DFT results

| compound | space group | system | functional | remark | result |
|---|---|---|---|---|---|
| niobium(III) nitride (NbN) | No. 187 | La diffusion by exchange with a vacancy, on the Nb sublattice, in a pair with one Nb vacancy | RPBE on r²SCAN geometries | not checked against measurements; activation energies built on it missed their lab check | migration barrier within the (001) plane 3.36 eV; upper bound on the barrier to 3D long-range migration, E_m 3.56 eV; energy of the highest solute–vacancy exchange transition state above the lowest-energy solute–vacancy pair 1.24 eV |
| gallium monoarsenide (GaAs) | - | complex formed by a Si-on-As substitution and a Te-on-As substitution, lowest-energy structure taken separately for each charge | hybrid DFT (HSE06) | - | ΔE_f (q = 0) at a hydrostatic volume change ΔV/V_0 = -1.5% 81 meV; ΔE_f (q = 0) at a hydrostatic volume change ΔV/V_0 = +1.5% -79 meV; change in defect formation energy at -2% biaxial strain in the (001) plane, most favorable orientation, charge state 0 120 meV; change in defect formation energy at +2% biaxial strain in the (001) plane, most favorable orientation, charge state 0 -124 meV; change in defect formation energy at -1% strain under uniaxial stress along [110] for charge state 0, most favorable orientation 29 meV; change in defect formation energy at +1% strain under uniaxial stress along [110] for charge state 0, most favorable orientation -31 meV |
| amorphous In-Ga mixed oxide with a molar In-to-Ga ratio of 1:5 | - | 11 O atoms (those within 4 Å of the defect) at an O vacancy (charge 0; the missing O was bonded to 3 Ga; nearest metals Ga at 1.5 Å, Ga at 1.5 Å, Ga at 3.4 Å, Ga at 3.7 Å and Ga at 3.7 Å) | DFT (r2SCAN) | not checked against measurements; a learned potential made the glass; includes a lasting rearrangement of the glass | average initial-state O 1s core-level binding energy shift relative to the same atoms in the defect-free structure -0.17 eV |
| migration of the O atom deeper into ScSi at its Sc-terminated (010) surface | - | setting with b > a > c, 1.7 O per nm², inward path from the most stable surface site to the most stable site up to 2.15 Å deep | BEEF-vdW + harmonic transition-state theory on rescaled rev-vdW-DF2 geometries and vibrations | not checked against measurements; run without spin, though it may be magnetic | log10 of the rate coefficient in 1/s at 200 °C -13.2; log10 of the rate coefficient in 1/s at 300 °C -8.7; log10 of the rate coefficient in 1/s at 400 °C -5.6 |
| threefold-coordinated Si (three Si neighbours) with added SH, close to the interface of HfSiO4 on Si(001) | - | 0.6 Å deep in Si, interface 2, bottom Si(001)/HfSiO4 interface | hybrid DFT (HSE06) | one site in one model; the site was built around H, so may be tight; a lower structure may be missing; its depth differs with its charge; not checked against measurements | binding energy of SH at the defect relative to a free SH radical (positive if bound), same charge 0 before and after 2.90 eV; E_b(SH) relative to the isolated SH radical, E_b > 0 if bound, E_F = E_V of Si 2.82 eV; E_b (>0 bound, free SH radical reference) at midgap E_F of Si 2.90 eV; SH binding energy vs. the free radical, positive when bound, E_F at the Si CBM 2.63 eV |
| polar orthorhombic (Pca21) ZrO2 with Al on 6.25% of the cation sites and Cl on 3.12% of the anion sites | - | stress-free, one quasi-random Zr30Al2O62Cl2 cell | r²SCAN+rVV10 | - | volumetric mass density 5.815 g/cm³; effective polar optical phonon frequency 291 1/cm |
| unsupported w-AlN(0001) film (P6_3mc, 7 cation layers) | - | 2×2 supercell, 3 × (OH⁻ on the +P face, H⁺ on the −P face), 1 Sc_Al per 33 Å² cell in the outermost +P cation layer | PBEsol on r²SCAN+rVV10 geometries | the same calculation in r2SCAN+rVV10 missed its lab check; includes a lasting rearrangement of the host | segregation energy relative to the film centre, negative if favourable -1.666 eV per Sc |
| amorphous mixed oxide of indium, gallium and zinc in the atomic proportions 5:1:3 | - | In atom (with a share of the trapped electrons; neighbours O at 2.13, 2.18 and 2.29 Å; nearest metal Zn at 2.63 Å; 2.85 Å from the defect) at interstitial H (charge -1; as a hydroxyl; nearest metals Ga at 2.3 Å, Zn at 2.4 Å, In at 2.7 Å, Zn at 2.8 Å and In at 2.9 Å) | HSE06 on r²SCAN geometries | such values missed their lab check, which had only other elements; a learned potential made the glass; it may ionize in a larger cell; metals trap two of the electrons, and in HSE06 such forms are almost never as stable as charge +1; includes a lasting rearrangement of the glass | C_Q(¹¹⁵In) 188 MHz; electric field gradient asymmetry parameter 0.83 |
| indium monoantimonide (InSb) | - | I-on-Sb substitution | r²SCAN+rVV10 with HSE06 band edges + a hydrogenic model with r²SCAN's band mass | an unsure finite-size correction; spin-orbit coupling matters here, and is left out; this method missed its lab check | trap level E_t − E_v (+/2+) 0.35 eV; trap depth E_c − E_t (+/2+) 0.01 eV; trap level E_t − E_v (0/+) 0.36 eV; trap depth E_c − E_t (0/+) 0.00 eV |
| Cl-adsorbed Rh(100) (θ = 13.9 Cl/nm², initially adsorbate-free surface) | - | removal of one surface atom as RhCl(g), lateral cell area of 1.15 nm² | RPBE//r²SCAN+rVV10 | not checked against measurements; a rebuilt layer, which a real surface needn't reach; an upper bound; r2SCAN+rVV10's magnetism here may be an artefact | energy cost of removal at the easiest site found, with any ligands abstracted from the surface 3.31 eV |
| pristine (110) facet of Ta | - | ordered monolayer of the carboxylic acid C12H25NO2 (R-COOH → RCOO* + ½ H2, R = 11-aminoundecyl) | r²SCAN+rVV10 on rev-vdW-DF2 geometries | not checked against measurements; a small difference, which magnifies errors; at one density or more, a carboxylate has bent over, and binds through its carbon too | ΔE_rxn per additional molecule for a coverage change from 3.72 to 4.35 nm⁻² (exothermic if negative) -3.5 eV; ΔE_rxn per additional molecule for a coverage change from 4.35 to 5.21 nm⁻² (exothermic if negative) -3.4 eV |
| amorphous In-Ga mixed oxide with a molar In-to-Ga ratio of 1:1 | - | O atom (bonded to 1 In and 2 Ga; 3.34 Å from the defect) at interstitial H (charge -1; as a hydroxyl; nearest metals Ga at 2.4 Å, In at 2.5 Å, In at 2.6 Å, Ga at 3.1 Å and In at 3.2 Å) | LAK on r²SCAN geometries | such values missed their lab check; a learned potential made the glass; metals trap two of the electrons, and in HSE06 such forms are almost never as stable as charge +1; includes a lasting rearrangement of the glass | C_Q(¹⁷O) 6.07 MHz |